amorphous Al2O3 on amorphous SiO2, Al atom (bonded to 4 O at 1.73 to 1.85 Å; 2.3 Å from the defect's centre; 3.6 Å into the amorphous Al2O3 from the interface) at an O vacancy (charge 0; 5.2 Å into the amorphous Al2O3 from the interface) in a stack by hybrid DFT (HSE06) (remark: one small model of the interface) → ground-state intrinsic atomic orbital (IAO) charge on the aluminum atom 1.27 e
amorphous ZrO2 on amorphous Al2O3, Al atom (bonded to 4 O at 1.84 to 1.87 Å; 1.7 Å from the defect's centre; 2.7 Å into the amorphous Al2O3 from the interface) at an O vacancy (charge 0; 1.1 Å into the amorphous Al2O3 from the interface) in a stack by hybrid DFT (HSE06) (remark: one small model of the interface) → ground-state intrinsic atomic orbital (IAO) charge on the aluminum atom 1.01 e